Simulation summary

| compound | symmetry | system | theory | remark | result |
|---|---|---|---|---|---|
| lanthanum diiodide | I4/mmm | cell and coordinates from the r²SCAN meta-GGA | r²SCAN | without dispersion, so weakly bound layers or chains may lie too far apart | product ρλ of resistivity and mean free path (constant mean free path, along a) 28.1 ×10⁻¹⁶ Ω m²; product ρλ of resistivity and mean free path (constant mean free path, along c) 1000 ×10⁻¹⁶ Ω m²; product ρλ of resistivity and mean free path (constant mean free path, from the conductivity's mean over directions) 41.6 ×10⁻¹⁶ Ω m² |
| first transition state in the aqueous cleavage of the Si-O bond of Si(OSiH3)(OH)2-OSiH3 (a cluster model of SiO2) by water (helped by H2PO4⁻) | - | 3 further explicit waters, etchant at 1 mol/L, associative path; at this point: Si-O forms | ωB97M-V/SMD//B3LYP-D4 | - | Si-O Wiberg bond order (bond to the leaving group) 0.67; intrinsic atomic orbital charge on the central Si 1.90 e; intrinsic atomic orbital charge on the leaving O -1.00 e; Si-O Wiberg bond order (forming bond) 0.17 |
| the reaction CHC(C)CHCHC* → CHCHC* + CHCC* on Si-terminated NiSi2(111) | - | - | RPBE//rev-vdW-DF2 | the surface itself rearranges | activation barrier from the adsorbed reactant 1.07 eV |
| gaseous Hf(CH2SiMe3)Cl3 | - | name: trichloro(trimethylsilylmethyl)hafnium | B2GP-PLYP-D3(BJ)//ωB97X-D3(BJ) | not checked against measurements | vertical ionization energy 9.73 eV; adiabatic ionization energy (the cation is rearranged) 8.91 eV; vertical electron affinity 0.07 eV; adiabatic electron affinity 0.74 eV; anion vertical detachment energy 1.83 eV |
| AlCl adsorbed on Rh(111) | - | - | optB88-vdW//rev-vdW-DF2 | the same calculation in rev-vdW-DF2 missed its lab check on binding energies | harmonic free energy of adsorption at 10 Pa (200 °C) -2.12 eV; harmonic free energy of adsorption at 10 Pa (300 °C) -1.88 eV; harmonic free energy of adsorption at 10 Pa (400 °C) -1.65 eV |
| 4H-silicon carbide | - | Fe_i defect, M_tot = 1 μ_B at q = -1, M_tot = 0 μ_B at q = -2 | HSE | such values missed their lab check | relaxation energy (charge -1, from the geometry of charge -2) 0.34 eV; Huang Rhys factor (charge -1, from the geometry of charge -2) 5.0; effective phonon energy (charge -1, along the -1/-2 configuration coordinate) 59 meV; relaxation energy (charge -2, from the geometry of charge -1) 0.32 eV; Huang Rhys factor (charge -2, from the geometry of charge -1) 4.6; effective phonon energy (charge -2, along the -1/-2 configuration coordinate) 59 meV |
| non-crystalline Ga-Zn oxide of metal composition Ga:Zn = 1:5 | - | Zn atom (bonded to 3 O; to 4 O without the defect; 2.54 Å from the defect) at an O vacancy (charge +2; the missing O was bonded to 4 Zn; nearest metals Zn at 2.4 Å, Zn at 2.5 Å, Zn at 2.5 Å, Zn at 2.7 Å and Zn at 3.6 Å) | r²SCAN | not checked against measurements; a learned potential made the glass; without the cell's charged background, about 0.2 eV higher per unit of positive charge; with the core hole its sign may differ | initial-state Zn 1s binding-energy shift (relative to its element's mean in the defect-free film) 1.45 eV; initial-state Zn 1s binding-energy shift (relative to the same atom without the defect) 1.18 eV |
| bare HfO2(001) (monoclinic, rearranged, 8.5 HBr adsorbed per nm²) | - | simulation cell with a 1.05 nm² cross-section parallel to the surface | r²SCAN+rVV10 | a rebuilt layer, which a real surface needn't reach | mean Bader charge (added H bonded to 1 O) 0.62 e; mean H-O bond length (added H bonded to 1 O) 0.975 Å |